Computed values

Q: What does r²SCAN+rVV10 give for orthorhombic C3H10Cl2N2Pt in Pbcm?
A: The calculated minimum direct band gap is 2.27 eV and the calculated Eg (with SOC) is 2.17 eV.

Task: estimate the r²SCAN+rVV10 result for tetragonal MgCd4Se5 in I-4.
Answer: mean atoms-in-molecules (AIM) charge on Mg 1.65 e, mean atoms-in-molecules (AIM) charge on Cd 0.81 e and mean atoms-in-molecules (AIM) charge on Se -0.98 e

Task: estimate the DFT-r2SCAN result for TaIrZn in P-62m.
Answer: magnitude of e²qQ/h at the Zn site 9.80 MHz and highest zero-field quadrupole resonance frequency of the Zn nuclei 2.78 MHz

Task: estimate the DFT-r2SCAN result for monoclinic Zr4AgSi4 in C2/m.
Answer: elastic tensor component C44 113 GPa, elastic tensor component C55 84.0 GPa, elastic tensor component C66 93.7 GPa, elastic tensor component C15 1.8 GPa, elastic tensor component C25 0.1 GPa and elastic tensor component C35 8.0 GPa